At the r²SCAN+rVV10 level, a vacant O site near the amorphous HfO2/monolayer WS2 interface (d = 3.2 Å from interface 1 into a-HfO2, local coordination 3 × Hf) (remark: one site in one model; one charge is only metastable; the same calculation in HSE06 missed its lab check) shows an E_t − E_V (+1/0, ML WS2) of 2.38 eV.